We ran B3LYP-D4/C-PCM on the first intermediate in the aqueous cleavage of the B-N bond of B(OH)2-NHSiH3 (a cluster model of SiBN) by water (helped by H3PO4) (3 further explicit waters, etchant at 1 mol/L, associative path; at this point: adduct) and found that its interatomic distance r(B-N) for the bond to the departing group is 1.618 angstrom.
When the first intermediate in the aqueous cleavage of the B-N bond of B(OH)2-NHB(NH2)2 (a cluster model of boron nitride) by water (3 further explicit waters, in pure water, associative path; at this point: adduct) is calculated with B3LYP-D4/C-PCM, the interatomic distance r(B-N) for the bond to the departing group is 1.488 angstrom.
When the second transition state in the aqueous cleavage of the B-N bond of B(OH)2-NHB(NH2)2 (a cluster model of boron nitride) by OH⁻ (3 further explicit waters, etchant at 1 mol/L, associative path; at this point: H transfer) is calculated with B3LYP-D4/C-PCM, the interatomic distance r(B-N) for the bond to the departing group is 1.584 angstrom and the abs(ν_imag) is 1094 1/cm.
We ran B3LYP-D4/C-PCM on the first transition state in the aqueous cleavage of the B-N bond of B(OH)2-NHBH2 (a cluster model of boron nitride) by HF with H3O⁺ (3 further explicit waters, etchant at 1 mol/L, its parts already together, associative path; at this point: B-F forms and H transfer) and found that its interatomic distance r(B-N) for the bond to the departing group is 1.477 angstrom, its abs(ν_imag) is 385 1/cm, its B···F distance for the bond being formed is 1.852 angstrom and its angle between the incoming and leaving groups at the reaction center is 101 degrees.
When the second intermediate in the aqueous cleavage of the B-N bond of B(OH)2-NHBH2 (a cluster model of boron nitride) by H3PO4 (3 further explicit waters, etchant at 1 mol/L, associative path; at this point: adduct) is calculated with B3LYP-D4/C-PCM, the interatomic distance r(B-N) for the bond to the departing group is 1.502 angstrom.
When the reactant complex of the gas-phase ligand exchange Cu(Me-amd) + BH3 → CuH + BH2N(C(CH3)(NCH3))(CH3) (singlet; Me-amd: N,N'-dimethylacetamidinate) is calculated with ωB97X-D3(BJ), the B-N internuclear distance for the bond formed in going from reactants to products is 3.12 angstrom and the MBO(B–N) for the bond formed during the reaction is 0.14.
When the second transition state in the aqueous cleavage of the B-N bond of B(OH)2-NHBH2 (a cluster model of boron nitride) by HF (3 further explicit waters, etchant at 1 mol/L, associative path; at this point: H transfer) is calculated with B3LYP-D4/C-PCM, the interatomic distance r(B-N) for the bond to the departing group is 1.585 angstrom and the abs(ν_imag) is 1046 1/cm.
We ran ωB97X-D3(BJ) on gaseous B(NMe2)2⁻ (singlet, anion of: bis(dimethylamido)boron) (remark: the ion is at best metastable) and found that its center-to-ligand B-N separation is 1.470 angstrom and its N–B–N valence angle is 113 degrees.